DFT results

bare AlN(10-10), surface N atom (bonded to 3 Al, and to Si of the adsorbate; 0.2 Å above the adsorbate-free surface's top heavy atom) beside intact adsorbed SiH3(NMe2), coverage 1.08 per nm² by r2SCAN on r2SCAN+rVV10 geometries (remark: at best metastable, as a reacted form is lower) -> Q_Bader of N (ground state) -2.36 e, Bader charge of N with the core hole (hole charge included) -1.77 e
AlSb (110) surface, otherwise clean, reaction C(CH3)3* → H* + CH2C(CH3)2(g) (β-hydride elimination; the group's β H atom goes to a surface Sb atom that is bonded to its site) at two bonded surface atoms (Al-C(CH3)3 and bare Sb), 1.61 nm² cell by r2SCAN+rVV10 (remark: not checked against measurements) -> energy change of reaction, final state = separated products 1.65 eV, surface reaction energy excluding product desorption 1.30 eV, product desorption energy 0.36 eV